Calculated properties

Crystal	Symmetry	Case	Theory	Remark	Result
initially bare m-ZrO2(-111) at an oxygen replacement density of 0.8 nm⁻², with 2 Cl taking the place of each O	-	1.33 nm² supercell	HSE06//r2SCAN+rVV10	-	change in vacuum level on surface modification, aligned to the potential in the slab interior 0.39 eV
CH2CHCCH/CoAl(110) with mixed Al/Co termination	-	-	detailed balance with unit sticking on r2SCAN+rVV10//rev-vdW-DF2	the same calculation in rev-vdW-DF2 missed its lab check on binding energies; the slab's lower magnetic state isn't used	base-10 logarithm of the desorption rate constant in s⁻¹ at 200 °C -19.7; base-10 logarithm of the desorption rate constant in s⁻¹ at 300 °C -12.9; base-10 logarithm of the desorption rate constant in s⁻¹ at 400 °C -8.1
intermetallic Li2AuSn	F-43m, no. 216	r2SCAN lattice parameters and atomic positions	r2SCAN + Boltzmann transport with a constant mean free path	this method missed its lab check	single-band carrier concentration at 295 K from the absolute value of the mean R_H 2.72 ×10²² cm⁻³; Hall mobility per nm of mean free path at 295 K 1.92 cm2/V·s
Ni in place of one Pd atom 3.9 Å below the Pd(100) surface	-	-	RPBE on rescaled rev-vdW-DF2 geometries	the same calculation in rev-vdW-DF2 missed its lab check on pure metals; magnetic, but relaxed without spin	E_sub (Ni replacing Pd, vs. solid Pd and FM solid Ni) 0.12 eV
a vacancy of S in free-standing monolayer WS2 (2H) under 4% biaxial tension	-	-	hybrid DFT (HSE06)	such values missed their lab check	(0/−1) CTL above the VBM 1.41 eV; (0/−1) CTL below the CBM -0.03 eV; CTL (0/-1) w.r.t. vacuum -4.48 eV
amorphous Ga2O3	-	reaction Ga-O + H2O → Ga-OH + H-O of one molecule with one Ga-O bond, at one 1.84 Å bond picked as typical, with the attacked Ga bonded to 5 O, and the leaving O to 3 Ga at angles of 99° and 129° to the bond, at the transition state	r2SCAN+rVV10	a learned potential made the glass; other bonds change too; the attacked bond doesn't fully break	imaginary vibrational frequency with the remaining glass atoms frozen 893 cm-1; Ga–O distance (attacked atom to leaving atom) 2.06 Å; r(Ga_attacked–O_molecule) 2.04 Å; distance of the transferred hydrogen atom from the molecule's oxygen atom 1.30 Å; distance between the leaving O and the transferred H 1.16 Å
amorphous In-Zn oxide (In:Zn = 1:2)	-	In atom (bonded to 4 O; to 6 O without the defect; 2.49 Å from the defect) at an O vacancy holding one H (charge +1; as H on metal; the missing O was bonded to 4 In; nearest metals In at 1.9 Å, In at 2.2 Å, In at 2.5 Å, Zn at 2.9 Å and In at 2.9 Å)	LAK on r2SCAN geometries	such values missed their lab check, which had only other elements; a learned potential made the glass	C_Q (e²qQ/h) of ¹¹⁵In -245 MHz
AlMe3 adsorbed on bare Ge(111), with adatoms and rest atoms (2×2)	-	undissociated, 0.60 molecules/nm²	rev-vdW-DF2//r2SCAN+rVV10	the same calculation in r2SCAN+rVV10 missed its lab check; counts from the monomer, though the vapour can be largely dimers; at best metastable, as a reacted form is lower in r2SCAN+rVV10	energy of adsorption, negative when adsorption is favorable -0.80 eV
CuAu-ordered Ga0.5Al0.5As	P-4m2, no. 115	titanium at the gallium position, atomically ordered alloy	hybrid DFT (HSE06)	this method missed its lab check on levels	emission FWHM at 300 K for electron capture in charge state +1 0.22 eV
single gas-phase pair of neutral V and La atoms	-	lowest electronic state found, classical scattering, repulsive part of the potential, vs. center-of-mass energy	scalar-relativistic r2SCAN	not checked against measurements	transport cross section at 100 eV 4.31 Å²; transport cross section at 300 eV 2.73 Å²; transport cross section at 1000 eV 1.47 Å²; transport cross section at 3000 eV 0.772 Å²
wurtzite AlN with Er on 8.33% of the cation sites	-	stress-free, one quasi-random Al44Er4N48 cell	r2SCAN+rVV10	-	√(C_33^D/ρ) 9.49 km s⁻¹
w-AlN:Y with Y at 33.3% of cation sites	-	(0001) thin film under -2% biaxial strain, one quasirandom Al32Y16N48 supercell, monodomain state	r2SCAN+rVV10	not checked against measurements	elastic modulus C11 260 GPa; elastic modulus C12 139 GPa; elastic modulus C13 132 GPa; elastic modulus C33 257 GPa; elastic modulus C44 59 GPa
O-doped wurtzite AlN with O on 12.5% of anion sites and charge-compensating vacancies on 4.17% of cation sites	-	no external stress, supercell composition Al46N42O6, one polar domain	hybrid DFT (HSE06)	the same calculation in r2SCAN+rVV10 missed its lab check	piezoelectric charge constant d33 5.9 pm/V; piezoelectric charge constant d31 -2.7 pm/V; piezoelectric charge constant d15 -2.8 pm/V; d33,f (clamped film, along c) 4.23 pm/V
gaseous Rh(SiH3)(CO)	-	name: carbonyl(silyl)rhodium	ωB97X-D3(BJ)	-	Rh–Si interatomic distance 2.242 Å; Rh–C interatomic distance 1.775 Å; angle C-Rh-Si 84 degrees
isolated slab with 2 metal-atom layers built from bulk P42/nmc Hf0.5Zr0.5O2 in the (001) orientation	-	indexed with a = 3.6 Å, b = 3.6 Å, c = 5.2 Å, Hf and Zr on alternating planes, each surface with 2 × (2 F in place of one O) per 26 Å²	r2SCAN+rVV10	not checked against measurements; the film left that phase as it relaxed, and what it became depends on the search	excess energy normalised to surface area, averaged over both sides, taking the crystal and free HF and H2O at 0 K as zero -1.398 J m-2; E − E_ref (ref.: bulk monoclinic P21/c with isolated HF and H2O at 0 K) -1023.7 meV per cation; absolute electrostatic potential energy difference between the vacuum regions on either side of the slab 0.00 eV
gas-phase dissociative ionization e⁻ + SnMe3(O2CH) → SnMe3 + O2CH⁺ (rearranged) + 2 e⁻	-	-	r2SCAN-D4//ωB97X-D3(BJ)	not checked against measurements	reaction threshold energy from thermochemistry at 0 K 11.74 eV
gas-phase dissociative ionization e⁻ + InCl2(OEt) → InCl(OEt) + Cl⁺ + 2 e⁻	-	-	CCSD(T)//ωB97X-D3(BJ)	not checked against measurements	reaction threshold energy from thermochemistry at 0 K 16.64 eV
single gas-phase pair of neutral Xe and Hg atoms	-	lowest state found, referenced to the free atoms	scalar-relativistic CCSD(T)	not checked against measurements	E_int at R = 3 Å 0.454 eV; E_int at R = 3.25 Å 0.191 eV; E_int at R = 3.5 Å 0.065 eV; E_int at R = 3.75 Å 0.008 eV
the aqueous cleavage of the Si-N bond of SiCl(OH)2-NHSiH3 (a cluster model of nitride with leftover Cl) by water (helped by H3PO4)	-	3 further explicit waters, etchant at 1 mol/L, associative path	LC-ωPBE-D3(BJ)/SMD//B3LYP-D4	this method missed its lab check	Gibbs free energy change from the separated reactants to the product complex at 25 °C -26.2 kJ mol⁻¹
SiI2 adsorbed on Si-terminated tetragonal WSi2(112)	-	-	rev-vdW-DF2	this method missed its lab check; a pose with a barely broken bond is lower; some starts fell apart, so it may be short-lived	E_ad (negative = bound) -2.47 eV; reaction energy to form it from the gases HI, SiH4 and H2 -2.56 eV
bare Ru(0001)	-	reaction AlMe2(OiPr) → AlMe(OiPr)* + Me* (AlMe2(OiPr) = isopropoxodimethylaluminium) at a full inhibitor layer of aniline (bound by aniline → C6H6N* + ½ H2; 1.9 per nm²), less one molecule per cell,, 1.57 nm² cell, gas at 10 Pa	transition-state theory on optB88-vdW//r2SCAN+rVV10	not checked against measurements; from a constrained structure, not a true saddle; the product can fall back, so it assumes a further step that takes 1 s; with estimated vibrations	log10(r_net / s⁻¹) per site at 150 °C, competing reactions neglected 1.4; log10(r_net / s⁻¹) per site at 250 °C, competing reactions neglected 1.1; log10(r_net / s⁻¹) per site at 350 °C, competing reactions neglected 0.9
reaction 2 NiCp2(g) + 3 SiH2Cl2(g) → Ni2Si(s) + 4 CpH(g) + 2 SiCl2(g) + 2 HCl(g)	-	-	RPBE//rev-vdW-DF2	this method missed its lab check, putting depositions too far uphill	ΔE_el for the reaction 0.65 eV; free energy of reaction, ΔG_r, at 200 °C and a partial pressure of 1 bar for each gas -1.40 eV; free energy of reaction, ΔG_r, at 300 °C and a partial pressure of 1 bar for each gas -1.84 eV; free energy of reaction, ΔG_r, at 400 °C and a partial pressure of 1 bar for each gas -2.26 eV
a-SiO2 (4.1 OH/nm²)	-	reaction O-H* + HfCl4 → O-HfCl3* + HCl at a full inhibitor layer of CF3COOH (bound by CF3COOH + OH* → C2O2F3* + H2O; 3.4 per nm²), less one molecule per cell,, surface cell area 1.45 nm²	optB88-vdW//r2SCAN+rVV10	not checked against measurements; one patch of a glass that a learned potential made; the slab has a lower form	apparent activation energy relative to the separated reactants -0.42 eV; activation barrier from the adsorbed state 0.48 eV; transition-state destabilization by the inhibitor (positive if raised), inhibited minus uninhibited surface at their respective best sites 0.27 eV; reaction energy from the separated reactants to the adsorbed products -0.54 eV; reaction energy including product desorption, relative to the separated reactants -0.48 eV
gas-phase dissociative electron attachment e⁻ + Mo(NtBu)2Cl → Mo(NtBu)Cl⁻ + NtBu	-	-	ωB97M-V//ωB97X-D3(BJ)	not checked against measurements; far from the other functionals	reaction threshold energy from thermochemistry at 0 K 2.93 eV
InGaZnO4	P2/m	Li on Zn's site next to a vacancy of O, Ga and Zn ordered in rows, charge 0, spin 1/2, on the O site with 3 In and 1 Zn at a mean 2.12 Å, about Cs symmetry, nucleus: Li with 4 O at 1.91 to 2.00 Å, part of the defect, 3.93 Å from the atom with the most spin	hybrid DFT (HSE06)	this charge is never the stable one	smallest-magnitude principal value of the ⁷Li hyperfine tensor -0.38 MHz; A(⁷Li) principal value (middle in magnitude) -0.40 MHz; largest-magnitude principal value of the ⁷Li hyperfine tensor 1.88 MHz
diamond cubic silicon	-	substitutional scandium atom, N↑ − N↓ equivalent to 0 μB at q = +1 and 1 μB at q = 0, higher-lying local minimum at q = +1	DFT (r2SCAN)	one charge would lose its carrier to a band; such values missed their lab check	E_rel (q = +1, from the q = 0 geometry) 0.12 eV; mean number of phonons emitted (Huang–Rhys factor) on relaxing in charge state +1 from the charge 0 geometry 11; effective mode energy in charge state +1, one-dimensional +1/0 configuration coordinate 12 meV; E_rel (q = 0, from the q = +1 geometry) 0.15 eV; mean number of phonons emitted (Huang–Rhys factor) on relaxing in charge state 0 from the charge +1 geometry 15; effective mode energy in charge state 0, one-dimensional +1/0 configuration coordinate 10 meV
solid Cu(C15H21N2)2 (C15H21N2 has SMILES CN=C(C=C(C)[N-]CC(C)C)c1ccccc1)	-	molecular solid crystallizing in C2/c, primitive cell containing 2 formula units	rev-vdW-DF2	this method missed its lab check on differences between like compounds; this functional's sublimation energies depend on the pseudopotentials	energy of sublimation in the static-lattice approximation 178.0 kJ mol⁻¹; molar sublimation enthalpy Δ_subH_m(298 K) 171.4 kJ mol⁻¹; ΔE (crystal → unrelaxed gas-phase molecules) 189.5 kJ mol⁻¹; conformational energy change from the in-crystal to the relaxed gas-phase geometry -11.6 kJ mol⁻¹
gas-phase dissociative ionization e⁻ + GeMe3(NHMe) → GeMe3⁺ + NHMe + 2 e⁻	-	-	ωB97M-V//ωB97X-D3(BJ)	not checked against measurements	reaction threshold energy from thermochemistry at 0 K 9.71 eV
gaseous SnMe(OH)	-	name: hydroxo(methyl)tin	binary-encounter-Bethe (BEB) theory on Hartree-Fock orbitals with an ωB97M-V threshold	not checked against measurements	k_iz (Maxwellian, T_e = 2 eV) 4.7e-16 m³/s; k_iz (Maxwellian, T_e = 3 eV) 2.9e-15 m³/s; k_iz (Maxwellian, T_e = 5 eV) 1.6e-14 m³/s; k_iz (Maxwellian, T_e = 10 eV) 7e-14 m³/s
W on Se's site in free-standing monolayer WSe2 (2H) under 2% biaxial compression	-	-	dielectric-dependent range-separated hybrid r2SCAN	the same atoms are lower as another defect; such values missed their lab check	(+1/0) CTL above the VBM 1.07 eV; (+1/0) CTL below the CBM 1.60 eV; CTL (+1/0) w.r.t. vacuum -4.63 eV; (0/−1) CTL above the VBM 2.06 eV; (0/−1) CTL below the CBM 0.60 eV; CTL (0/-1) w.r.t. vacuum -3.64 eV
antipolar orthorhombic (Pbca) Hf0.5Zr0.5O2 with Al on 3.12% of the cation sites and Ta on 3.12% of the cation sites	-	stress-free, one quasi-random Hf15Zr15AlTaO64 cell	r2SCAN+rVV10	-	V/N_cation 32.96 Å3
gas-phase ion-pair formation e⁻ + AcOEt → CH3C(O)OCH2⁺ + CH3⁻ + e⁻	-	parent molecule: ethyl acetate	PBE0-D3(BJ)//ωB97X-D3(BJ)	not checked against measurements	reaction threshold energy from thermochemistry at 0 K 11.12 eV